Calculated properties

scalar-relativistic Hartree-Fock predicts that a free pair of neutral sodium and palladium atoms (lowest-energy state found, with respect to the isolated atoms) (remark: not checked against measurements) has an energy relative to the separated atoms at R = 0.2 Å of 9337.9 eV, an energy relative to the separated atoms at R = 0.25 Å of 5734.9 eV, an energy relative to the separated atoms at R = 0.3 Å of 3749.1 eV, an energy relative to the separated atoms at R = 0.35 Å of 2593.5 eV, an energy relative to the separated atoms at R = 0.4 Å of 1868.9 eV and an energy relative to the separated atoms at R = 0.45 Å of 1357.0 eV. scalar-relativistic ωB97M-V predicts that a free pair of neutral lanthanum and iridium atoms (lowest-energy state found, with respect to the isolated atoms) (remark: not checked against measurements) has an energy relative to the separated atoms at R = 0.9 Å of 523.4 eV and an energy relative to the separated atoms at R = 1 Å of 320.1 eV. scalar-relativistic r2SCAN gives a free pair of neutral fluorine and cobalt atoms (lowest-energy state found, with respect to the isolated atoms) (remark: not checked against measurements; r2SCAN's free Co atom has a configuration that isn't the lowest in CCSD(T)) an energy relative to the separated atoms at R = 0.7 Å of 138.9 eV, an energy relative to the separated atoms at R = 0.8 Å of 82.34 eV, an energy relative to the separated atoms at R = 0.9 Å of 48.52 eV, an energy relative to the separated atoms at R = 1 Å of 27.10 eV, an energy relative to the separated atoms at R = 1.1 Å of 13.64 eV and an energy relative to the separated atoms at R = 1.2 Å of 5.467 eV. scalar-relativistic PBE0 gives a free pair of neutral strontium and osmium atoms (lowest-energy state found, with respect to the isolated atoms) (remark: not checked against measurements) an energy relative to the separated atoms at R = 0.35 Å of 9769.3 eV, an energy relative to the separated atoms at R = 0.4 Å of 6718.3 eV, an energy relative to the separated atoms at R = 0.45 Å of 4726.5 eV, an energy relative to the separated atoms at R = 0.5 Å of 3348.8 eV, an energy relative to the separated atoms at R = 0.6 Å of 1768.6 eV and an energy relative to the separated atoms at R = 0.7 Å of 1013.0 eV. scalar-relativistic Hartree-Fock predicts that an isolated pair of neutral Ni and Mo atoms (lowest electronic state found, relative to the separate atoms) (remark: not checked against measurements) has an energy relative to the separated atoms at R = 2 Å of 3.568 eV and an energy relative to the separated atoms at R = 2.2 Å of 1.846 eV. scalar-relativistic MP2 predicts that a free pair of neutral chlorine and potassium atoms (lowest-energy state found, with respect to the isolated atoms) (remark: not checked against measurements) has an energy relative to the separated atoms at R = 1.6 Å of 8.878 eV, an energy relative to the separated atoms at R = 1.8 Å of 2.189 eV, an energy relative to the separated atoms at R = 2 Å of -1.477 eV and an energy relative to the separated atoms at R = 2.2 Å of -3.312 eV. scalar-relativistic PBE0 predicts that a free pair of neutral aluminum and potassium atoms (lowest-energy state found, with respect to the isolated atoms) (remark: not checked against measurements) has an energy relative to the separated atoms at R = 0.9 Å of 113.3 eV, an energy relative to the separated atoms at R = 1 Å of 79.49 eV, an energy relative to the separated atoms at R = 1.1 Å of 54.27 eV, an energy relative to the separated atoms at R = 1.2 Å of 36.84 eV, an energy relative to the separated atoms at R = 1.3 Å of 25.18 eV and an energy relative to the separated atoms at R = 1.4 Å of 17.46 eV. scalar-relativistic r2SCAN predicts that a free pair of neutral selenium and lutetium atoms (lowest-energy state found, with respect to the isolated atoms) (remark: not checked against measurements) has an energy relative to the separated atoms at R = 0.35 Å of 8345.5 eV, an energy relative to the separated atoms at R = 0.4 Å of 5648.9 eV, an energy relative to the separated atoms at R = 0.45 Å of 3964.0 eV, an energy relative to the separated atoms at R = 0.5 Å of 2852.9 eV, an energy relative to the separated atoms at R = 0.6 Å of 1517.3 eV and an energy relative to the separated atoms at R = 0.7 Å of 834.6 eV. scalar-relativistic Hartree-Fock predicts that a free pair of neutral selenium and mercury atoms (lowest-energy state found, with respect to the isolated atoms) (remark: not checked against measurements) has an energy relative to the separated atoms at R = 2.4 Å of 0.381 eV. scalar-relativistic ωB97M-V predicts that an isolated pair of neutral Mg and Pb atoms (lowest electronic state found, relative to the separate atoms) (remark: not checked against measurements) has an energy relative to the separated atoms at R = 0.6 Å of 830.5 eV, an energy relative to the separated atoms at R = 0.7 Å of 499.7 eV, an energy relative to the separated atoms at R = 0.8 Å of 316.7 eV and an energy relative to the separated atoms at R = 0.9 Å of 204.0 eV. scalar-relativistic r2SCAN predicts that a free pair of neutral chlorine and lead atoms (lowest-energy state found, with respect to the isolated atoms) (remark: not checked against measurements) has an energy relative to the separated atoms at R = 0.3 Å of 8135.6 eV, an energy relative to the separated atoms at R = 0.35 Å of 5497.1 eV, an energy relative to the separated atoms at R = 0.4 Å of 3826.3 eV, an energy relative to the separated atoms at R = 0.45 Å of 2725.9 eV, an energy relative to the separated atoms at R = 0.5 Å of 1991.2 eV and an energy relative to the separated atoms at R = 0.6 Å of 1137.7 eV. scalar-relativistic LDA gives a free pair of neutral oxygen and germanium atoms (lowest-energy state found, with respect to the isolated atoms) (remark: not checked against measurements) an energy relative to the separated atoms at R = 0.45 Å of 695.7 eV, an energy relative to the separated atoms at R = 0.5 Å of 504.7 eV, an energy relative to the separated atoms at R = 0.6 Å of 281.5 eV, an energy relative to the separated atoms at R = 0.7 Å of 166.4 eV, an energy relative to the separated atoms at R = 0.8 Å of 99.46 eV and an energy relative to the separated atoms at R = 0.9 Å of 55.91 eV. scalar-relativistic ωB97M-V gives a free pair of neutral rubidium and yttrium atoms (lowest-energy state found, with respect to the isolated atoms) (remark: not checked against measurements) an energy relative to the separated atoms at R = 0.7 Å of 720.2 eV, an energy relative to the separated atoms at R = 0.8 Å of 457.8 eV, an energy relative to the separated atoms at R = 0.9 Å of 303.0 eV, an energy relative to the separated atoms at R = 1 Å of 204.6 eV, an energy relative to the separated atoms at R = 1.1 Å of 140.8 eV and an energy relative to the separated atoms at R = 1.2 Å of 97.85 eV. scalar-relativistic MP2 predicts that a free pair of neutral sodium and yttrium atoms (lowest-energy state found, with respect to the isolated atoms) (remark: not checked against measurements) has an energy relative to the separated atoms at R = 0.7 Å of 299.6 eV, an energy relative to the separated atoms at R = 0.8 Å of 185.2 eV, an energy relative to the separated atoms at R = 0.9 Å of 121.5 eV, an energy relative to the separated atoms at R = 1 Å of 83.39 eV, an energy relative to the separated atoms at R = 1.1 Å of 58.44 eV and an energy relative to the separated atoms at R = 1.2 Å of 41.16 eV. scalar-relativistic MP2 predicts that a free pair of neutral beryllium and oxygen atoms (lowest-energy state found, with respect to the isolated atoms) (remark: not checked against measurements) has an energy relative to the separated atoms at R = 0.05 Å of 6743.6 eV, an energy relative to the separated atoms at R = 0.15 Å of 1387.5 eV, an energy relative to the separated atoms at R = 0.2 Å of 818.4 eV, an energy relative to the separated atoms at R = 0.25 Å of 515.0 eV, an energy relative to the separated atoms at R = 0.3 Å of 341.1 eV and an energy relative to the separated atoms at R = 0.35 Å of 236.5 eV. scalar-relativistic LDA predicts that a free pair of neutral aluminum and bismuth atoms (lowest-energy state found, with respect to the isolated atoms) (remark: not checked against measurements) has an energy relative to the separated atoms at R = 0.6 Å of 909.4 eV, an energy relative to the separated atoms at R = 0.7 Å of 550.5 eV, an energy relative to the separated atoms at R = 0.8 Å of 340.6 eV and an energy relative to the separated atoms at R = 0.9 Å of 211.7 eV. scalar-relativistic MP2 gives a free pair of neutral boron and palladium atoms (lowest-energy state found, with respect to the isolated atoms) (remark: not checked against measurements) an energy relative to the separated atoms at R = 0.4 Å of 901.0 eV, an energy relative to the separated atoms at R = 0.45 Å of 652.8 eV, an energy relative to the separated atoms at R = 0.5 Å of 485.6 eV, an energy relative to the separated atoms at R = 0.6 Å of 282.0 eV, an energy relative to the separated atoms at R = 0.8 Å of 92.31 eV and an energy relative to the separated atoms at R = 0.9 Å of 51.27 eV. scalar-relativistic r2SCAN predicts that an isolated pair of neutral Mg and Re atoms (lowest electronic state found, relative to the separate atoms) (remark: not checked against measurements; lacks spin-orbit coupling, which matters here) has an energy relative to the separated atoms at R = 0.9 Å of 167.1 eV, an energy relative to the separated atoms at R = 1 Å of 108.8 eV, an energy relative to the separated atoms at R = 1.1 Å of 71.02 eV, an energy relative to the separated atoms at R = 1.2 Å of 46.34 eV, an energy relative to the separated atoms at R = 1.3 Å of 30.85 eV and an energy relative to the separated atoms at R = 1.4 Å of 21.02 eV. scalar-relativistic Hartree-Fock gives a free pair of neutral antimony and tantalum atoms (lowest-energy state found, with respect to the isolated atoms) (remark: not checked against measurements; lacks spin-orbit coupling, which matters here) an energy relative to the separated atoms at R = 1.8 Å of 12.10 eV, an energy relative to the separated atoms at R = 2 Å of 4.670 eV, an energy relative to the separated atoms at R = 2.2 Å of 1.269 eV and an energy relative to the separated atoms at R = 2.4 Å of -0.201 eV. scalar-relativistic PBE0 gives a free pair of neutral silicon and rhodium atoms (lowest-energy state found, with respect to the isolated atoms) (remark: not checked against measurements) an energy relative to the separated atoms at R = 1.8 Å of -2.909 eV and an energy relative to the separated atoms at R = 2 Å of -3.737 eV. scalar-relativistic PBE0 predicts that a free pair of neutral sodium and rubidium atoms (lowest-energy state found, with respect to the isolated atoms) (remark: not checked against measurements) has an energy relative to the separated atoms at R = 1.8 Å of 5.108 eV, an energy relative to the separated atoms at R = 2 Å of 2.667 eV, an energy relative to the separated atoms at R = 2.2 Å of 1.398 eV, an energy relative to the separated atoms at R = 2.4 Å of 0.667 eV, an energy relative to the separated atoms at R = 2.6 Å of 0.200 eV and an energy relative to the separated atoms at R = 2.8 Å of -0.117 eV. scalar-relativistic CCSD(T) predicts that a free pair of neutral helium and rhodium atoms (lowest-energy state found, with respect to the isolated atoms) (remark: not checked against measurements) has an energy relative to the separated atoms at R = 1.4 Å of 1.628 eV, an energy relative to the separated atoms at R = 1.5 Å of 0.939 eV, an energy relative to the separated atoms at R = 1.6 Å of 0.575 eV, an energy relative to the separated atoms at R = 1.8 Å of 0.535 eV, an energy relative to the separated atoms at R = 2 Å of 0.361 eV and an energy relative to the separated atoms at R = 2.2 Å of 0.231 eV. scalar-relativistic MP2 gives a free pair of neutral helium and lutetium atoms (lowest-energy state found, with respect to the isolated atoms) (remark: not checked against measurements; less sure, as one determinant describes the pair poorly) an energy relative to the separated atoms at R = 1.8 Å of 1.370 eV, an energy relative to the separated atoms at R = 2 Å of 0.984 eV, an energy relative to the separated atoms at R = 2.2 Å of 0.729 eV, an energy relative to the separated atoms at R = 2.4 Å of 0.514 eV, an energy relative to the separated atoms at R = 2.6 Å of 0.356 eV and an energy relative to the separated atoms at R = 2.8 Å of 0.240 eV. scalar-relativistic CCSD(T) predicts that an isolated pair of neutral Ne and Co atoms (lowest electronic state found, relative to the separate atoms) (remark: not checked against measurements; less sure, as one determinant describes the pair poorly) has an energy relative to the separated atoms at R = 1.6 Å of 3.034 eV and an energy relative to the separated atoms at R = 1.8 Å of 1.612 eV.